Task: estimate the HSE06 result for the Ba_Hf-Ca_Hf associate in monoclinic HfO2 (remark: the host may rearrange around Ba_Hf–Ca_Hf(0)).
Answer: metastable (-/0) charge transition level above the VBM 1.91 eV and metastable (-/0) charge transition level below the CBM 3.78 eV